According to DFT-r2SCAN, the Mg_Si substitutional defect at the (131) twin boundary in C54-type TiSi2 (substituting for Si 2.7 Å from the boundary plane, one solute atom per 0.73 nm², with a the shortest axis and c the longest) (remark: not checked against measurements) has a ΔE_seg from a substitutional site in bulk TiSi2 (negative = attractive) of -0.34 eV.

At the HSE06-D3(BJ)//r²SCAN+rVV10 level, the etch step (*N)Si(OH)3 + H2O(g) → *NH + Si(OH)4(g) (H2O breaking the last Si-N back bond; once the site has reacted with 2 H2O) on a-Si3N4 with 4.3 NH2/nm² and 4.3 NH/nm² (at the Si that starts bonded to O at 1.63, O at 1.64, O at 1.64 and N at 1.71 Å, whose 1.71 Å bond breaks, 1.16 nm² cell) (remark: its edge-sharing tetrahedra may be unusually reactive; one patch of a glass that a learned potential made; one site of one small amorphous model; the surface is metastable, as it has a lower form) shows a theoretical post-step slab gap (thin slab, incl. surface states, free of gaseous products) of 4.42 eV, a slab HOMO energy vs. vacuum after reaction, with any gas-phase product removed of -5.30 eV and a lowest unoccupied eigenvalue of the reacted slab, referenced to the vacuum level, with no gas-phase products present of -0.88 eV.